DFT results

When the reaction Hf-O + HBr → Hf-Br + H-O of one molecule with one Hf-O bond in amorphous HfSiO4 (at one 2.11 Å bond picked as typical, with the attacked Hf bonded to 6 O, and the leaving O to 1 Si and 2 Hf at angles of 92° and 135° to the bond, before the molecule comes) is calculated with r2SCAN+rVV10 (remark: a learned potential made the glass), the Bader charge of the attacked Hf is 2.69 e and the Bader charge of the leaving O is -1.49 e.

We ran transition-state theory with Eckart tunneling on ωB97M-V//ωB97X-D3(BJ) on the gas-phase silylation Cu(dmap)2 + SiHCl3 → Cu(SiCl3)(dmap) + Hdmap (Hdmap: 1-dimethylamino-2-propanol, dmap: 1-dimethylamino-2-propoxide) (remark: not checked against measurements) and found that its log10 of the reaction probability per collision (100 °C, high-pressure limit) is -9.9, its log10 of the reaction probability per collision (200 °C, high-pressure limit) is -9.2, its log10 of the reaction probability per collision (300 °C, high-pressure limit) is -8.8 and its log10 of the reaction probability per collision (400 °C, high-pressure limit) is -8.5.

When Sn-substituted Pca2₁ Hf0.5Zr0.5O2, 6.25% of cation sites ((001) film with εxx = εyy = -2% in the film plane, one Hf15Zr15Sn2O64 SQS supercell, homogeneous reversal via space group Pbcm, O atoms traversing the cation planes) is calculated with DFT-r2SCAN (remark: the same calculation in r2SCAN+rVV10 missed its lab check; real films switch at far lower fields), the intrinsic coercive field from the path's steepest slope (forward) is 15.6 MV/cm and the intrinsic coercive field from the path's steepest slope (backward) is 15.7 MV/cm.

We ran HSE06 on r2SCAN geometries on an In atom (bonded to 5 O; 3.23 Å from the defect) at an O vacancy (charge +2; the missing O was bonded to 1 In, 1 Ga and 1 Zn; nearest metals Zn at 2.3 Å, In at 2.4 Å, Ga at 2.6 Å, In at 3.0 Å and In at 3.2 Å) in amorphous oxide with a metal composition of In:Ga:Zn = 2:3:1 (remark: such values missed their lab check, which had only other elements; a learned potential made the glass; includes a lasting rearrangement of the glass) and found that its quadrupole coupling C_Q of ¹¹⁵In is 201 MHz.

When an O atom (bonded to 1 In, 2 Ga and 1 Zn at 1.88 to 2.27 Å) in amorphous oxide with a metal composition of In:Ga:Zn = 1:4:1 (no defects, quench #8) is calculated with HSE06 on r2SCAN geometries (remark: such values missed their lab check; a learned potential made the glass), the quadrupole coupling C_Q of ¹⁷O is 1.85 MHz.

When diffusion of the pair of substitutional O and a vacancy on N sites in bulk WC-type TaN is calculated with RPBE (remark: not checked against measurements), the migration barrier is 3.52 eV.

We ran PBEsol on HSE06 geometries on the (Nb_Zr–V_O) defect complex in baddeleyite (ZrO2) (S = 1/2 center of charge +2 and roughly C1 symmetry, on the O site coordinated by 3 Zr at 2.09 Å on average) and found that its net spin on all the Nb atoms is 0.58 electrons, its net spin on all the O atoms is 0.27 electrons and its net spin on all the Zr atoms is 0.15 electrons.

When the (Li_Ga–V_O) defect complex in monoclinic Ga2O3 (charge +2, spin 1, on the Ga site with 4 O at a mean 1.84 Å and the O site with 3 Ga at a mean 1.91 Å, about Cs symmetry, nucleus: Li with 3 O at 1.76 to 1.84 Å, part of the defect, 1.84 Å from the atom with the most spin) is calculated with PBEsol on HSE06 geometries, the isotropic ⁷Li hyperfine coupling a is -3.51 MHz, the axial ⁷Li hyperfine coupling b (A∥ = a + 2b) is 1.42 MHz, the quadrupole coupling eQVzz/h of ⁷Li is -0.41 MHz and the net spin on the atom (in its Voronoi cell) is -0.004 electrons.